Computed values

PET-OMAD-S (machine-learned potential) predicts that Al3 As1 B3 N5 [Amm2] has an energy of formation of -0.41 eV per atom. MACE-MPA-0 (machine-learned potential) predicts that Mg1 O6 Re1 Sr2 [Fm3̄m] has an energy of formation of -2.61 eV per atom. GGA-PBEsol predicts that Cl5 I1 Li6 [Cmmm] has an energy of formation of -1.75 eV per atom. r²SCAN gives Mo1 S2 Se2 Sn1 [P6̄m2] (remark: doubtful: it includes the strain energy of another functional's geometry) an energy of formation of -0.33 eV per atom. DFT-LDA gives Ga2 O4 Sn1 [Ama2] (remark: doubtful: it includes the strain energy of another functional's geometry) an energy of formation of -1.85 eV per atom. GGA-PBEsol predicts that Fe2 O6 Sr1 Zr1 [R32] has an energy of formation of -2.20 eV per atom. GGA-PBEsol predicts that CrVO4-type PVO4 [Cmcm] (spins ferromagnetic) has an energy of formation of -2.31 eV per atom. GGA-PBE gives Cd2 Ge1 O6 W1 [R3] an energy of formation of -1.47 eV per atom. SevenNet-0 (machine-learned potential) gives Au1 In1 S1 [Cmme] an energy of formation of -0.11 eV per atom. GGA-PBEsol predicts that La2 O6 Ru1 Ti1 [P4/mmm] (remark: doubtful: it includes the strain energy of another functional's geometry) has an energy of formation of -2.73 eV per atom. rev-vdW-DF2 predicts that O2 Pb1 Zn1 [Pmma] has an energy of formation of -1.19 eV per atom. revTPSS gives Al1 C2 Ni6 Zn1 [P4/mmm] (remark: doubtful: it includes the strain energy of another functional's geometry) an energy of formation of -0.13 eV per atom. GGA-PBEsol gives MgCdSe2 [P3m1] (P3m1 order with 12% unlike pairs) (remark: doubtful: it includes the strain energy of another functional's geometry) an energy of formation of -0.86 eV per atom. GGA-PBEsol predicts that Cd1 Pb1 Te2 [R3m] has an energy of formation of -0.22 eV per atom. GGA-PBEsol predicts that corundum-type In₂O₃ has an energy of formation of -1.66 eV per atom. When it is measured, the formation enthalpy is -925.92 kJ/mol (α, 298 K). GGA-PBEsol predicts that B1 Fe1 W1 [Fmmm] (remark: doubtful: it includes the strain energy of another functional's geometry) has an energy of formation of -0.17 eV per atom. r²SCAN predicts that Al2 Ga1 In1 O6 [Cm] (remark: doubtful: it includes the strain energy of another functional's geometry) has an energy of formation of -2.61 eV per atom. GGA-PBE gives C1 Cr2 N1 [R3̄m] (spins ferromagnetic) an energy of formation of -0.10 eV per atom. GGA-PBEsol predicts that O5 Pb1 Se2 [P2₁/c] has an energy of formation of -0.95 eV per atom. GGA-PBE predicts that As1 In2 P1 [P4̄m2] has an energy of formation of -0.23 eV per atom. revPBE gives Au1 Fe1 Ni2 [Pmma] an energy of formation of 0.05 eV per atom. GGA-PBE predicts that Co2 Cu1 Ru1 [Cm] has an energy of formation of 0.21 eV per atom. optB88-vdW predicts that In4Al2As5Sb [P1] (remark: doubtful: it includes the strain energy of another functional's geometry) has an energy of formation of -0.28 eV per atom. DFT-LDA gives Ba1 O6 Sr1 Zr2 [Fm3̄m] (remark: doubtful: it includes the strain energy of another functional's geometry) an energy of formation of -3.65 eV per atom.